First-principles data

L12 Pd3Pt ((001) in-plane biaxial strain of -2%) was studied in EAM (force field) (remark: without LO-TO splitting), where its maximum zone-center phonon frequency (no LO-TO splitting) equals 218 cm-1.